Calculations on a (010) film of PtNi2 (about 11 Å thick) with PBEsol+SOC yield a DOS within ~0.2 eV of E_F of 1.547 states/eV per atom, a largest local magnetic moment (spin contribution) of 0.724 μB and a maximum absolute m_orb over all atomic sites of 0.179 μB. Calculations on the (0001) surface of MnIr2Al4 (R-3m, No. 166) (t_film = 13.4 Å) with PBEsol+SOC yield a DOS within ~0.2 eV of E_F of 0.465 states/eV per atom, a largest local magnetic moment (spin contribution) of 3.046 μB and a maximum absolute m_orb over all atomic sites of 0.048 μB. Calculations on a (010) film of PtCoGe (about 9 Å thick (on the ordered crystal's own axes)) with optB88-vdW yield a DOS within ~0.2 eV of E_F of 0.885 states/eV per atom. With DFT (PBEsol), we obtain for the (100) surface of Cu2InFeSe4 (I-42m, No. 121) (t_film = 14.1 Å) a DOS within ~0.2 eV of E_F of 0.541 states/eV per atom, a spin polarization P close to the Fermi level of -10.03 % and a largest local magnetic moment (spin contribution) of 3.121 μB. Calculations on the (110) surface of Y2AgSe (Cmcm, No. 63) (t_film = 11.7 Å) with HSEsol yield a DOS within ~0.2 eV of E_F of 0.540 states/eV per atom. With HSE06 hybrid DFT, we obtain for the (110) surface of SrCaGa2 (Amm2, No. 38) (t_film = 9.1 Å) a DOS within ~0.2 eV of E_F of 0.455 states/eV per atom. With DFT (PBEsol), we obtain for In4Bi (C2/m, No. 12) a DOS within ~0.2 eV of E_F of 0.462 states/eV per atom. With HSE06 hybrid DFT, we obtain for the (110) surface of Zr8Au (I4/mmm) (13.5 Å film) a DOS within ~0.2 eV of E_F of 1.113 states/eV per atom. With DFT-LDA, we obtain for CePtBi (F-43m) a DOS within ~0.2 eV of E_F of 3.135 states/eV per atom, a mean carrier speed at the Fermi energy of 0.499 10⁵ m/s, a spin polarization P close to the Fermi level of 73.10 % and a largest local magnetic moment (spin contribution) of 0.680 μB. With r2SCAN meta-GGA, we obtain for the (11-20) surface of RuPt2Au (R-3m) (5.5 Å film) a DOS within ~0.2 eV of E_F of 1.122 states/eV per atom. Calculations on the (10-10) surface of Hf2TiAl3 (P63/mmc) (4.6 Å film) with HLE17 yield a DOS within ~0.2 eV of E_F of 1.154 states/eV per atom. With HSE06 hybrid DFT, we obtain for the (110) surface of Ti2WNi (P4/mmm, No. 123) (t_film = 4.4 Å) (remark: doubtful) a DOS within ~0.2 eV of E_F of 0.853 states/eV per atom. Calculations on the (10-10) surface of YbNiAl (P-62m, No. 189) (t_film = 5.7 Å) with DFT (PBEsol) (remark: doubtful) yield a DOS within ~0.2 eV of E_F of 2.008 states/eV per atom. Calculations on a slab cut parallel to the (001) plane of TaPt2 (~8 Å slab cut parallel to {11-20} of the hexagonal parent structure, with V occupying the outermost Ta sites) with optB88-vdW yield a DOS within ~0.2 eV of E_F of 0.697 states/eV per atom. Calculations on the (010) surface of Ag5Cu (Amm2, No. 38) (t_film = 4.2 Å) with HSE06 hybrid DFT yield a DOS within ~0.2 eV of E_F of 0.238 states/eV per atom. With DFT (PBEsol), we obtain for a slab cut parallel to the (110) plane of TiAuZn2 (about 9 Å thick, with silver in place of the outermost zinc) a DOS within ~0.2 eV of E_F of 0.615 states/eV per atom, a spin polarization P close to the Fermi level of 16.74 % and a largest local magnetic moment (spin contribution) of 0.573 μB. With HSE06 hybrid DFT, we obtain for the (11-20) surface of Hf2Ti2C3N (R-3m, No. 166) (t_film = 4.7 Å) a DOS within ~0.2 eV of E_F of 0.246 states/eV per atom. With r2SCAN+SOC, we obtain for the (11-20) surface of TaW2MoP4 (P-6m2) (8.1 Å film) a DOS within ~0.2 eV of E_F of 0.699 states/eV per atom. Calculations on the (001) surface of Sn2HgBi2 (P-1, No. 2) (t_film = 23.0 Å) with HSE06 hybrid DFT (remark: doubtful) yield a DOS within ~0.2 eV of E_F of 0.442 states/eV per atom. With BLYP, we obtain for the (11-20) surface of W2RuIr4Cu (P3m1, No. 156) (t_film = 5.5 Å) a DOS within ~0.2 eV of E_F of 1.100 states/eV per atom. With DFT-LDA, we obtain for HfPtSi2 (Pmn2_1, No. 31) a DOS within ~0.2 eV of E_F of 0.277 states/eV per atom. Calculations on the (110) surface of TaNbW2 (Fm-3m) (6.8 Å film) with HSE06 hybrid DFT yield a DOS within ~0.2 eV of E_F of 0.742 states/eV per atom. With r2SCAN meta-GGA, we obtain for the (101) surface of Ca4La2As3O2 (I4/mmm, No. 139) (t_film = 4.4 Å) a DOS within ~0.2 eV of E_F of 0.667 states/eV per atom. Calculations on a slab cut parallel to the (100) plane of RhPt5 (about 10 Å thick, with palladium in place of the outermost platinum) with DFT (PBEsol) yield a DOS within ~0.2 eV of E_F of 1.861 states/eV per atom. Calculations on the (110) surface of Mo2AsS2 (P21/m) (11.2 Å film) with r2SCAN+SOC yield a DOS within ~0.2 eV of E_F of 0.487 states/eV per atom. Calculations on a slab cut parallel to the (110) plane of La8PtAu2 (~10 Å thick, indexed on the ordered crystal's axes) with HSE06 hybrid DFT yield a DOS within ~0.2 eV of E_F of 0.972 states/eV per atom. Calculations on a slab cut parallel to the (010) plane of Ta2NbP (~14 Å thick, indexed on the ordered crystal's axes) with HSE03 yield a DOS within ~0.2 eV of E_F of 0.558 states/eV per atom. Calculations on LaSc2Ga4 (Immm, No. 71) with DFT (PBEsol) yield a DOS within ~0.2 eV of E_F of 0.664 states/eV per atom, a shear modulus (VRH average) of 47.78 GPa, a Young's modulus (Voigt–Reuss–Hill average) of 118.9 GPa, a Poisson's ratio (Voigt–Reuss–Hill average) of 0.244, a longitudinal wave velocity of the polycrystalline aggregate of 4.971 km/s and a transverse sound velocity v_t of the polycrystalline aggregate of 2.892 km/s. Calculations on the (110) surface of Pd3Te2 (Cmcm, No. 63) (t_film = 7.4 Å) with DFT-LDA yield a DOS within ~0.2 eV of E_F of 0.411 states/eV per atom. Calculations on the (110) surface of NbNi (P4/mmm, No. 123) (t_film = 9.6 Å) with HISS+SOC yield a DOS within ~0.2 eV of E_F of 0.681 states/eV per atom. Calculations on HfTi3Pd2 (P4mm, No. 99) with DFT (PBEsol) yield a DOS within ~0.2 eV of E_F of 0.670 states/eV per atom, a shear modulus (VRH average) of 62.69 GPa, a Young's modulus (Voigt–Reuss–Hill average) of 165.5 GPa, an elastic modulus C11 of 236.8 GPa, an elastic modulus C12 of 98.63 GPa and an elastic modulus C13 of 132.0 GPa. Calculations on the (010) surface of TiAlV2C4 (C2/m, No. 12) (t_film = 7.4 Å) with r2SCAN-L yield a DOS within ~0.2 eV of E_F of 0.401 states/eV per atom.